compound, system, functional, remark, transition-state energy (relative to the separated reactants) [eV]
β-Si₃N₄(0001) terminated with 6.0 NH₂ and 6.0 NH groups per nm², "reaction N-H* + Ir(acac)3 → N-Ir(acac)2* + Hacac (first ligand exchange), 1.50 nm² cell", RPBE//r²SCAN+rVV10, r2SCAN+rVV10 missed its lab check on barriers; a structure isn't fully relaxed, 3.03